Computed values

* VSi2, (0001) film, about 8 Å thick, with Ta for the outermost V: DFT-PBE (remark: doubtful) work function 3.9 eV
* CrCS in Pmn21, No. 31, (100)-oriented surface, 7.2 Å film: DFT-PBEsol (remark: doubtful: the cell's symmetry or starting geometry may have kept it from a lower structure) work function 4.9 eV
* LuOs2Si2 in I4/mmm, No. 139, (100)-oriented surface, 6.2 Å film: DFT-PBEsol work function 4.6 eV
* ordered SnS0.25Se1.75, neutral vacant selenium site (Va_Se) (site 7 of 7) in a sheet, 36-atom cell: DFT-PBE (remark: doubtful) work function 5.1 eV
* PtCoO2 delafossite, (11-20)-oriented surface, 4.2 Å film: DFT-PBE work function 4.6 eV
* MoCrSi2 in P21, No. 4, (001)-oriented surface, 4.7 Å film: DFT (LDA) work function 4.2 eV
* TiWRuCu in P4mm, No. 99, (110)-oriented surface, 4.4 Å film: DFT-r2SCAN work function 4.1 eV
* PdNiGeSi in P21, No. 4, (001)-oriented surface, 5.6 Å film: DFT-PBEsol work function 4.7 eV
* GaAl2 in C2/m, No. 12, (100)-oriented surface, 21.0 Å film: DFT (LDA) work function 4.1 eV
* B27 TiSi, (001)-oriented surface, 9.9 Å film: BLYP work function 3.4 eV
* NbWTe3S, sheet: DFT-PBEsol work function 5.0 eV
* ordered SnSe0.5S0.5Te, atomically thin sheet: DFT-PBE work function 5.2 eV